Computed values

Mo2ZnC [R-3m], on the lattice of Cr2ZnC / DFT (r2SCAN) / DOS near EF (about ±0.2 eV): 0.534 states/eV per atom / mean Fermi velocity ⟨vF⟩: 4.791 10⁵ m/s
PdSe2 [Fd-3m] / HSE12 / calculated lowest direct bandgap: 1.179 eV
Pt2Al3 [P-3m1], +2% uniaxial strain along [11-20] / DFT (PBEsol) / calculated bandgap: 0.00 eV
ZrTaI6 [P-31m] / r²SCAN+D3(BJ) (remark: doubtful: a missing or small moment may come from starting with too little spin, or none) / DOS near EF (about ±0.2 eV): 0.815 states/eV per atom